According to r2SCAN+rVV10//rev-vdW-DF2, *MoF6 → *MoF5 + *F on NH*-precovered Mo(110), 5.3 NH* nm⁻² (surface cell area 1.12 nm²) (remark: the same calculation in rev-vdW-DF2 missed its lab check on clean surfaces' barriers; the layer rearranges into a higher form than its reference, and a lower one may exist; any barrier to entering the layer is left out; DFT didn't follow the whole path; the saddle is mainly another motion than the bond's breaking) has an E_TS relative to the gas-phase reactant of -3.33 eV.